DFT results

formula; space group; case; method; remark; defect formation energy [eV]
LaYGa2; P4/mmm, no. 123; neutral missing La atom, supercell size: 32 atoms, reference: pure elements; PET-OMat-S (machine-learned potential); -; 1.75
Y2RuIn3; P6_3/mmc, no. 194; neutral antisite In on the Ru sublattice, supercell size: 36 atoms, reference: pure elements; HSE06 hybrid DFT; doubtful: it includes the strain energy of another functional's geometry; 0.29